Ba2TeO5 (space group Pnma)
functional: r²SCAN
net moment: 0.00 μB per atom

ordered KHf0.5Zr1.5N3 (space group Amm2)
functional: r²SCAN
net moment: 0.00 μB per atom

Rh6GeAs3 (space group P-6m2)
functional: GGA-PBEsol
net moment: 0.00 μB per atom

3R-boron nitride
functional: r²SCAN
net moment: 0.00 μB per atom

UHf3C4 (space group Pmmm)
functional: r²SCAN
net moment: 0.00 μB per atom

Mn5GaB2 (space group I4/mcm)
functional: r²SCAN
net moment: 1.29 μB per atom

Sc9Hf11C4N16 (space group C2/m)
functional: r²SCAN
net moment: 0.00 μB per atom

Sc2Ti3O9 (space group C2/c)
functional: r²SCAN
net moment: 0.00 μB per atom

Cs6O3Te2 (space group Pm-3m)
functional: r²SCAN+rVV10
net moment: 0.00 μB per atom

NASICON-type sodium titanium phosphate
functional: r²SCAN
net moment: 0.00 μB per atom

YGaN (space group P4/nmm)
functional: r²SCAN
net moment: 0.00 μB per atom

Mg3Zn8SiTe12 (space group P1)
functional: HSEsol
net moment: 0.00 μB per atom

Ruddlesden-Popper Sr2TiO4 (space group I4/mmm)
functional: r²SCANh
net moment: 0.00 μB per atom

barium selenide (space group Pm-3m)
functional: r²SCAN+rVV10
net moment: 0.00 μB per atom

Ti7Si16TeO48 (space group P2)
functional: r²SCANh
net moment: 0.00 μB per atom

Ta2NbBi (space group P4/nmm)
functional: r²SCAN
net moment: 0.00 μB per atom

Sc2ZrRe3Os2 (space group R-3m)
functional: r²SCAN
net moment: 0.00 μB per atom

BaSc8Sn2Te8 (space group P2/m)
functional: r²SCAN
net moment: 0.00 μB per atom

Ti4C3Se (space group R-3m)
functional: r²SCAN
net moment: 0.00 μB per atom

half-Heusler LiZnAs (space group F-43m)
functional: r²SCAN
net moment: 0.00 μB per atom

PbZn4SnO4 (space group P1)
functional: r²SCAN+rVV10
net moment: 0.00 μB per atom

Cu3Fe2IrO6 (space group C2/m)
functional: r²SCAN
net moment: 0.00 μB per atom

MgHgIn4Se8 (space group Pm)
functional: r²SCAN+rVV10
net moment: 0.00 μB per atom

CdS2 (space group Pbca)
functional: r²SCAN+rVV10
net moment: 0.00 μB per atom

Nd3GdAl4O12 (space group Pm)
functional: r²SCAN
remark: 4f moments left out; the magnetic order is undecided
net moment: 0.35 μB per atom

CaZrSb2 (space group R-3m)
functional: r²SCAN
net moment: 0.00 μB per atom

Hf4NbC4N (space group I4/m)
functional: r²SCAN
net moment: 0.00 μB per atom

GeSi4C5 (space group I-4)
functional: r²SCAN+rVV10
net moment: 0.00 μB per atom

Pb7PdAl16Se16S16 (space group C2)
functional: HSEsol
net moment: 0.00 μB per atom

Ca23SnW7PoO48 (space group P-1)
functional: r²SCAN
net moment: 0.00 μB per atom

Mn2TiO5 (space group P-1)
functional: HSE
net moment: 0.00 μB per atom

KV2O5 (space group P21/c)
functional: r²SCAN
remark: the magnetic order is undecided
net moment: 0.12 μB per atom